Computed values

bare Mo(110), band of the C-H stretch of CH3 bonded to three Mo (one mode per cell) at the reacting site after the step OMe* → O* + CH3* (earlier: OMe is adsorbed alone), 1.1 nm² cell / PBEsol (remark: the product may have lower forms) / average length of the stretching bonds: 1.108 Å
(101)-oriented alpha-cristobalite SiO2 with 4.9 Q3 Si-OH surface sites per nm², band of the O-H stretch of weakly hydrogen-bonded OH bonded to Hf and Si (one mode per cell) at the reacting site after the step Ga-O-H* + HfCl4 → Ga-O-HfCl3* + HCl (earlier: GaMe3 binds at O-H and loses Me as CH4, then H2O replaces the grafted group's Me with OH, releasing CH4 (twice)), 1.6 nm² cell / r2SCAN+rVV10 (remark: the product may have lower forms) / average length of the stretching bonds: 0.978 Å / Cartesian force constant of the bonded pair projected onto the bond axis: 42.8 eV/Å² / H···O hydrogen bond distance: 2.32 Å
InGaZnO4 (amorphous, surface OH: 6.9 nm⁻²), band of the Si-O stretch of O bonded to Ga and Si (one mode per cell) at the reacting site before the step O-Si(SiCl3)Cl2* + H2O → O-Si(SiCl3)Cl(OH)* + HCl (earlier: Si2Cl6 binds at O-H and loses Cl as HCl; SiCl3 = trichlorosilyl), 1.2 nm² cell / rev-vdW-DF2 (remark: one small patch, and a learned potential made the glass) / average length of the stretching bonds: 1.605 Å
hydroxylated monoclinic HfO2(-111) with terminal and bridging OH densities of 2.3 and 2.3 nm⁻² respectively, band of the Hf-O stretch of OH bonded to Hf (one mode per cell) at the reacting site before the step O-H* + O-MoO2Cl* → (O)2MoO2* + HCl (earlier: MoO2Cl2 binds at O-H and loses Cl as HCl), 1.3 nm² cell / r2SCAN+rVV10 (remark: other bonds also changed, which the equation doesn't show) / average length of the stretching bonds: 2.029 Å / Cartesian force constant of the bonded pair projected onto the bond axis: 13.1 eV/Å²
Si(100)-(2×1), with one OH and one H on each dimer, and every OH on the same side of the row, band of the symmetric Hf-Cl stretch of Cl bonded to Hf (mixed with the motion of the slab's own bonds; one mode per cell) at the reacting site after the step O-H* + O-HfCl3* → (O)2HfCl2* + HCl (earlier: HfCl4 binds at O-H and loses Cl as HCl), 1.2 nm² cell / r2SCAN+rVV10 (remark: the product may have lower forms) / average length of the stretching bonds: 2.333 Å / Cartesian force constant of the bonded pair projected onto the bond axis: 14.8 eV/Å²
adsorbate-free Ru(0001), band of the C-H stretch of CH bonded to two C and Ru (4 modes per cell) at the reacting site after the step C5H5* → C5H4* + H* (earlier: Cp is adsorbed alone), 1.0 nm² cell / rev-vdW-DF2 (remark: the product may have lower forms) / average length of the stretching bonds: 1.093 Å
β-Si3N4(10-10) (NH2: 4.5 nm⁻², NH: 4.5 nm⁻²), band of the N-H stretch of NH bonded to two Si (2 modes per cell) at the reacting site before the step N-H* + Hf(NMe2)4 → N-Hf(NMe2)3* + HNMe2, 1.3 nm² cell / PBEsol / average length of the stretching bonds: 1.027 Å
adsorbate-free Ir(111), band of the Ir-O stretch of O bonded to Ir and Mo (one mode per cell) at the reacting site after the step MoO2Cl* → MoO2* + Cl* (earlier: MoO2Cl2 dissociates at its bond to Cl), 1.0 nm² cell / PBEsol (remark: the product may have lower forms) / average length of the stretching bonds: 2.101 Å
α-Al2O3(0001) (hydroxylated, bridging OH: 15.3 nm⁻²), band of the Si-O stretch of O bonded to two Al and Si (one mode per cell) at the reacting site after the step O-H* + SiPh(OMe)3 → O-SiPh(OMe)2* + MeOH, 1.4 nm² cell / PBEsol (remark: the product may have lower forms) / average length of the stretching bonds: 1.621 Å